PBEsol+DMFT run on BaPd2InGe (space group P4/nmm), (100) surface, thickness t = 9.0 Å finished: maximum PM-phase persistent d-shell moment = 0.019 Bohr magnetons, largest unscreened (instantaneous) d-shell local moment = 0.704 Bohr magnetons, mass enhancement factor = 1.007
r2SCAN run on Mo4Cr (space group I4/m), (110) surface, 4.9 Å film finished: avg. NN distance r_NN = 2.518 Å, separation of the film's two opposite outermost atomic planes = 3.113 Å, minimum atomic pair distance r_min = 2.505 Å
r2SCAN+D3(BJ) run on Cs2Li3GaO4 (space group Ibam), N replacing O (N_O), 1/16 substitution finished: net spin magnetisation per cell = 1 Bohr magnetons, maximum atom-resolved spin moment = 0.668 Bohr magnetons
PBEsol+SOC run on CaIrO3-type magnesium metagermanate, Co replacing Ge (Co_Ge), 1/6 substitution finished: net spin magnetisation per cell = 0.994 Bohr magnetons, maximum atom-resolved spin moment = 0.662 Bohr magnetons, largest orbital moment magnitude on any atom = 0.001 Bohr magnetons
LAK run on W7Mo (space group R-3m), Nb replacing Mo (Nb_Mo), 1/4 substitution (remark: doubtful: it includes the strain energy of another functional's geometry) finished: substitution energy E_sub = -0.3 eV
HSE06 run on YScPd2 (space group Fm-3m) finished: electronic density of states near the Fermi level (within about 0.4 eV) = 0.514 states/eV per atom
r2SCAN run on Sc2CuGa2 (space group C2/m), (010) surface, thickness t = 8.2 Å finished: electronic density of states near the Fermi level (within about 0.2 eV) = 0.714 states/eV per atom
LDA run on Sc3GaO6 (space group Cmc21), neutral O vacancy (site 1 of 4), 40-atom cell, from the pure elements (remark: doubtful: it includes the strain energy of another functional's geometry) finished: formation enthalpy = 5.0 eV